* In1 Ni2 Pd1 Sc4 (R3̄m): r2SCAN volume 17.9 Å³ per atom